LAK on r2SCAN geometries run on amorphous InGaZnO4, In atom (bonded to 5 O; 3.92 Å from the defect) at interstitial H (charge -1; as a hydroxyl; nearest metals Ga at 2.5 Å, Ga at 2.7 Å, In at 2.7 Å, Zn at 2.7 Å and Ga at 2.8 Å) (remark: such values missed their lab check, which had only other elements; a learned potential made the glass; it may ionize in a larger cell; metals trap two of the electrons, and in HSE06 such forms are almost never as stable as charge +1; includes a lasting rearrangement of the glass; the sign means little, as η is near 1) finished: quadrupole coupling constant C_Q of ¹¹⁵In = 55 MHz